{"formula": "Ti2V2CN3", "sg": "Pm, No. 6", "xc": "DFT-r2SCAN", "density [g/cm3]": 5.699, "mean nearest-neighbor separation [Å]": 2.046, "unit-cell parameter a [Å]": 5.138, "lattice parameter b [Å]": 2.951, "c [Å]": 5.148, "∠(a, c) of the conventional cell [degrees]": 110.0}
{"formula": "NaLi2Se9", "sg": "Imm2", "xc": "DFT-r2SCAN", "density [g/cm3]": 4.201, "mean nearest-neighbor separation [Å]": 2.449, "unit-cell parameter a [Å]": 7.242, "lattice parameter b [Å]": 10.77, "c [Å]": 7.578, "mean first-shell distance ⟨R⟩ for the Se site [Å]": 2.298}